Relaxed structures from a DFT study of these cases:
- a bilayer of α-In2Se3-type In2S3 (fourfold side down) on α-In2Se3-type In2S3 (fourfold side up) in AcBbA BcCaB stacking; at -2% biaxial strain, sites lettered from the bottom, anions in capitals
- a bilayer of α-In2Se3-type In2S3 (fourfold side down) on α-In2Se3-type In2S3 (fourfold side up) midway between AcBbA BcCaB and AcBbA CaAbC stacking; at -2% biaxial strain, sites lettered from the bottom, anions in capitals
- a bilayer of α-In2Se3-type In2S3 (fourfold side down) on α-In2Se3-type In2S3 (fourfold side up) in AcBbA AbBcA stacking; at -2% biaxial strain, sites lettered from the bottom, anions in capitals
- a bilayer of α-In2Se3-type In2S3 (fourfold side down) on α-In2Se3-type In2S3 (fourfold side up) sliding from AcBbA BcCaB to AcBbA CaAbC stacking; at -2% biaxial strain, sites lettered from the bottom, anions in capitals
- a bilayer of α-In2Se3-type In2S3 (fourfold side down) on α-In2Se3-type In2S3 (fourfold side up) with its upper layer shifted 5/12 of the cell's long diagonal from AcBbA AbBcA stacking; at -2% biaxial strain, sites lettered from the bottom, anions in capitals

They can include metastable forms, forms that only their symmetry keeps from distorting, and reference structures, such as a clean host or a free molecule. Many lattices were held, and may come from another functional.

A free-standing sheet (4 In and 6 S atoms), relaxed in r2SCAN+rVV10:
10
Lattice="3.2825 -1.8951 0 3.2825 1.8951 0 0 0 31" pbc="T T F"
S 0 0 7.153
In 4.377 0 8.394
S 2.188 0 10.046
In 2.188 0 12.426
S 0 0 13.62
S 0 0 17.38
In 2.188 0 18.574
S 2.188 0 20.954
In 4.377 0 22.606
S 0 0 23.847

A free-standing sheet (4 In and 6 S atoms), relaxed in r2SCAN+rVV10 with the layers' lateral shift held:
10
Lattice="3.2825 -1.8951 0 3.2825 1.8951 0 0 0 31" pbc="T T F"
S 0.933 0 7.759
In 5.339 0 8.99
S 2.78 0 10.8
In 0.938 0 12.622
S 5.328 0 13.846
S 1.049 0 16.907
In 3.235 0 18.098
S 3.305 0 20.478
In 5.506 0 22.129
S 1.128 0 23.371

A free-standing sheet (4 In and 6 S atoms), relaxed in r2SCAN+rVV10:
10
Lattice="3.2825 -1.8951 0 3.2825 1.8951 0 0 0 31" pbc="T T F"
S 0 0 7.506
In 4.377 0 8.747
S 2.188 0 10.399
In 2.188 0 12.779
S 0 0 13.97
S 2.188 0 17.03
In 4.377 0 18.221
S 4.377 0 20.601
In 0 0 22.253
S 2.188 0 23.494

A free-standing sheet (4 In and 6 S atoms), relaxed in r2SCAN+rVV10 with the layers' lateral shift held:
10
Lattice="3.2825 -1.8951 0 3.2825 1.8951 0 0 0 31" pbc="T T F"
S 6.505 0 7.484
In 4.314 0 8.725
S 2.15 0 10.378
In 2.271 0 12.755
S 0.078 0 13.947
S 2.665 0 17.053
In 4.852 0 18.244
S 4.957 0 20.622
In 0.602 0 22.275
S 2.789 0 23.516

A free-standing sheet (4 In and 6 S atoms), relaxed in r2SCAN+rVV10 with the layers' lateral shift held:
10
Lattice="3.2825 -1.8951 0 3.2825 1.8951 0 0 0 31" pbc="T T F"
S 6.544 0 7.442
In 4.355 0 8.684
S 2.174 0 10.336
In 2.219 0 12.715
S 0.027 0 13.907
S 3.309 0 17.093
In 5.501 0 18.285
S 5.456 0 20.664
In 1.073 0 22.316
S 3.262 0 23.558

A free-standing sheet (2 In and 3 S atoms), relaxed in r2SCAN+rVV10:
5
Lattice="3.2595 -1.8951 0 3.2595 1.8951 0 0 0 21" pbc="T T F"
S 0.025 0 7.258
In 2.207 0 8.459
S 2.156 0 10.838
In 4.322 0 12.495
S 6.501 0 13.742

A free-standing sheet (2 In and 3 S atoms), relaxed in r2SCAN+rVV10:
5
Lattice="3.3054 -1.8951 0 3.3054 1.8951 0 0 0 21" pbc="T T F"
S 6.582 0 7.276
In 2.166 0 8.461
S 2.221 0 10.841
In 4.435 0 12.49
S 0.021 0 13.724

A free-standing sheet (2 In and 3 S atoms), relaxed in rev-vdW-DF2:
5
Lattice="3.3019 -1.9063 0 3.3019 1.9063 0 0 0 21" pbc="T T F"
S 0 0 7.239
In 2.201 0 8.451
S 2.201 0 10.853
In 4.403 0 12.502
S 0 0 13.761

A free-standing sheet (4 In and 6 S atoms), relaxed in rev-vdW-DF2:
10
Lattice="3.3019 -1.9063 0 3.3019 1.9063 0 0 0 31" pbc="T T F"
S 0 0 7.132
In 4.403 0 8.391
S 2.201 0 10.04
In 2.201 0 12.442
S 0 0 13.656
S 0 0 17.344
In 2.201 0 18.558
S 2.201 0 20.96
In 4.403 0 22.609
S 0 0 23.868

A free-standing sheet (4 In and 6 S atoms), relaxed in rev-vdW-DF2 with the layers' lateral shift held:
10
Lattice="3.3019 -1.9063 0 3.3019 1.9063 0 0 0 31" pbc="T T F"
S 0.938 0 7.744
In 5.371 0 8.993
S 2.789 0 10.81
In 0.946 0 12.641
S 5.365 0 13.885
S 1.054 0 16.865
In 3.254 0 18.074
S 3.323 0 20.477
In 5.54 0 22.124
S 1.136 0 23.385

A free-standing sheet (4 In and 6 S atoms), relaxed in rev-vdW-DF2:
10
Lattice="3.3019 -1.9063 0 3.3019 1.9063 0 0 0 31" pbc="T T F"
S 0 0 7.478
In 4.403 0 8.737
S 2.201 0 10.386
In 2.201 0 12.789
S 0 0 14.001
S 2.201 0 17
In 4.403 0 18.211
S 4.403 0 20.613
In 0 0 22.263
S 2.201 0 23.522

A free-standing sheet (4 In and 6 S atoms), relaxed in rev-vdW-DF2 with the layers' lateral shift held:
10
Lattice="3.3019 -1.9063 0 3.3019 1.9063 0 0 0 31" pbc="T T F"
S 6.542 0 7.458
In 4.339 0 8.717
S 2.162 0 10.367
In 2.285 0 12.766
S 0.08 0 13.979
S 2.683 0 17.022
In 4.884 0 18.233
S 4.985 0 20.633
In 0.604 0 22.283
S 2.804 0 23.542

A free-standing sheet (4 In and 6 S atoms), relaxed in rev-vdW-DF2 with the layers' lateral shift held:
10
Lattice="3.3019 -1.9063 0 3.3019 1.9063 0 0 0 31" pbc="T T F"
S 6.585 0 7.428
In 4.383 0 8.687
S 2.187 0 10.336
In 2.229 0 12.738
S 0.024 0 13.949
S 3.326 0 17.051
In 5.531 0 18.262
S 5.489 0 20.664
In 1.081 0 22.313
S 3.284 0 23.572

A free-standing sheet (2 In and 3 S atoms), relaxed in rev-vdW-DF2:
5
Lattice="3.2788 -1.9063 0 3.2788 1.9063 0 0 0 21" pbc="T T F"
S 0.022 0 7.231
In 2.216 0 8.45
S 2.17 0 10.851
In 4.351 0 12.504
S 6.542 0 13.77

A free-standing sheet (2 In and 3 S atoms), relaxed in rev-vdW-DF2:
5
Lattice="3.325 -1.9063 0 3.325 1.9063 0 0 0 21" pbc="T T F"
S 6.634 0 7.248
In 2.193 0 8.452
S 2.229 0 10.854
In 4.45 0 12.499
S 0.011 0 13.752

A free-standing sheet (4 In and 6 S atoms), relaxed in optB86b-vdW:
10
Lattice="3.2949 -1.9023 0 3.2949 1.9023 0 0 0 31" pbc="T T F"
S 0 0 7.132
In 4.393 0 8.393
S 2.197 0 10.043
In 2.197 0 12.442
S 0 0 13.66
S 0 0 17.34
In 2.197 0 18.558
S 2.197 0 20.957
In 4.393 0 22.607
S 0 0 23.868

A free-standing sheet (4 In and 6 S atoms), relaxed in optB86b-vdW with the layers' lateral shift held:
10
Lattice="3.2949 -1.9023 0 3.2949 1.9023 0 0 0 31" pbc="T T F"
S 0.935 0 7.745
In 5.356 0 8.997
S 2.8 0 10.811
In 0.938 0 12.633
S 5.346 0 13.881
S 1.05 0 16.865
In 3.246 0 18.077
S 3.318 0 20.478
In 5.529 0 22.125
S 1.135 0 23.389

A free-standing sheet (4 In and 6 S atoms), relaxed in optB86b-vdW:
10
Lattice="3.2949 -1.9023 0 3.2949 1.9023 0 0 0 31" pbc="T T F"
S 0 0 7.474
In 4.393 0 8.736
S 2.197 0 10.385
In 2.197 0 12.785
S 0 0 14.001
S 2.197 0 17
In 4.393 0 18.214
S 4.393 0 20.614
In 0 0 22.264
S 2.197 0 23.525

A free-standing sheet (4 In and 6 S atoms), relaxed in optB86b-vdW with the layers' lateral shift held:
10
Lattice="3.2949 -1.9023 0 3.2949 1.9023 0 0 0 31" pbc="T T F"
S 6.525 0 7.457
In 4.326 0 8.719
S 2.155 0 10.369
In 2.285 0 12.766
S 0.085 0 13.981
S 2.654 0 17.019
In 4.849 0 18.234
S 4.987 0 20.631
In 0.621 0 22.281
S 2.815 0 23.543

A free-standing sheet (4 In and 6 S atoms), relaxed in optB86b-vdW with the layers' lateral shift held:
10
Lattice="3.2949 -1.9023 0 3.2949 1.9023 0 0 0 31" pbc="T T F"
S 6.57 0 7.426
In 4.372 0 8.687
S 2.182 0 10.336
In 2.227 0 12.736
S 0.026 0 13.951
S 3.321 0 17.049
In 5.521 0 18.264
S 5.477 0 20.664
In 1.077 0 22.313
S 3.275 0 23.574

A free-standing sheet (2 In and 3 S atoms), relaxed in optB86b-vdW:
5
Lattice="3.2718 -1.9023 0 3.2718 1.9023 0 0 0 21" pbc="T T F"
S 0.024 0 7.229
In 2.214 0 8.452
S 2.164 0 10.85
In 4.34 0 12.504
S 6.527 0 13.772

A free-standing sheet (2 In and 3 S atoms), relaxed in optB86b-vdW:
5
Lattice="3.3179 -1.9023 0 3.3179 1.9023 0 0 0 21" pbc="T T F"
S 6.615 0 7.246
In 2.183 0 8.454
S 2.227 0 10.853
In 4.444 0 12.499
S 0.014 0 13.754

A free-standing sheet (4 In and 6 S atoms), relaxed in LDA:
10
Lattice="3.2459 -1.874 0 3.2459 1.874 0 0 0 31" pbc="T T F"
S 0 0 7.251
In 4.328 0 8.496
S 2.164 0 10.112
In 2.164 0 12.48
S 0 0 13.68
S 0 0 17.32
In 2.164 0 18.52
S 2.164 0 20.888
In 4.328 0 22.504
S 0 0 23.749

A free-standing sheet (4 In and 6 S atoms), relaxed in LDA with the layers' lateral shift held:
10
Lattice="3.2459 -1.874 0 3.2459 1.874 0 0 0 31" pbc="T T F"
S 0.923 0 7.917
In 5.273 0 9.15
S 2.791 0 10.93
In 0.91 0 12.704
S 5.25 0 13.942
S 1.04 0 16.799
In 3.204 0 17.992
S 3.265 0 20.365
In 5.443 0 21.975
S 1.114 0 23.226

A free-standing sheet (4 In and 6 S atoms), relaxed in LDA:
10
Lattice="3.2459 -1.874 0 3.2459 1.874 0 0 0 31" pbc="T T F"
S 0 0 7.638
In 4.328 0 8.883
S 2.164 0 10.498
In 2.164 0 12.867
S 0 0 14.067
S 2.164 0 16.934
In 4.328 0 18.133
S 4.328 0 20.502
In 0 0 22.117
S 2.164 0 23.362

A free-standing sheet (4 In and 6 S atoms), relaxed in LDA with the layers' lateral shift held:
10
Lattice="3.2459 -1.874 0 3.2459 1.874 0 0 0 31" pbc="T T F"
S 6.438 0 7.614
In 4.272 0 8.859
S 2.128 0 10.475
In 2.239 0 12.841
S 0.071 0 14.041
S 2.65 0 16.959
In 4.814 0 18.158
S 4.894 0 20.526
In 0.584 0 22.141
S 2.746 0 23.386

A free-standing sheet (4 In and 6 S atoms), relaxed in LDA with the layers' lateral shift held:
10
Lattice="3.2459 -1.874 0 3.2459 1.874 0 0 0 31" pbc="T T F"
S 6.479 0 7.569
In 4.314 0 8.814
S 2.153 0 10.429
In 2.185 0 12.798
S 0.017 0 13.997
S 3.263 0 17.003
In 5.431 0 18.202
S 5.398 0 20.571
In 1.068 0 22.186
S 3.233 0 23.431

A free-standing sheet (2 In and 3 S atoms), relaxed in LDA:
5
Lattice="3.2231 -1.874 0 3.2231 1.874 0 0 0 21" pbc="T T F"
S 0.012 0 7.278
In 2.169 0 8.483
S 2.136 0 10.851
In 4.284 0 12.47
S 6.439 0 13.722

A free-standing sheet (2 In and 3 S atoms), relaxed in LDA:
5
Lattice="3.2686 -1.874 0 3.2686 1.874 0 0 0 21" pbc="T T F"
S 6.521 0 7.296
In 2.154 0 8.485
S 2.193 0 10.854
In 4.375 0 12.466
S 0.01 0 13.704

A free-standing sheet (4 In and 6 S atoms), relaxed in r2SCAN+rVV10 with the layers' lateral shift held:
10
Lattice="3.2825 -1.8951 0 3.2825 1.8951 0 0 0 31" pbc="T T F"
S 3.259 1.796 7.429
In 4.352 -0.104 8.67
S 2.171 -0.063 10.324
In 2.223 0.136 12.696
S 3.314 -1.765 13.888
S 3.314 0.343 17.112
In 5.505 0.338 18.304
S 5.453 0.537 20.676
In 1.069 0.577 22.33
S 3.259 0.573 23.571
